{"formula": "Ag4LiI5", "sg": "R-3m", "xc": "HSE06", "calculated E_g (direct) [eV]": 2.351}
{"formula": "ordered BiInS₀.₅Te₂.₅", "sg": "R3m, rhombohedral", "xc": "rVV10", "remark": "doubtful: the gap is so narrow that the bands may be crossed or inverted", "calculated E_g (direct) [eV]": 0.448}
{"formula": "C₂F₆O₃", "sg": "P1̄, triclinic", "case": "at 4.5 GPa", "xc": "DD-RSH-CAM", "calculated E_g (direct) [eV]": 12.66}
{"formula": "Zn5S2SeTe2", "sg": "R3m", "xc": "PBE0", "calculated E_g (direct) [eV]": 1.989}
{"formula": "Sr₆S₅", "sg": "C2/m, monoclinic", "case": "on the lattice of Ca6S5", "xc": "HSE06", "calculated E_g (direct) [eV]": 0.428}
{"formula": "AlBN₂", "sg": "Cm, monoclinic", "case": "+0.5% biaxial strain in the (010) plane", "xc": "HSE12", "calculated E_g (direct) [eV]": 4.380}
{"formula": "ZrPt2S2Se4", "sg": "C2/m", "case": "on the lattice of ZrSn2S2Se4", "xc": "HSE06", "calculated E_g (direct) [eV]": 1.589}
{"formula": "alpha-GeTe", "case": "+2.25% shear strain between [0001] and [1-100]", "xc": "HISS+SOC", "calculated E_g (direct) [eV]": 1.196, "strain energy per atom [meV per atom]": 1.366, "τ [GPa]": 0.697}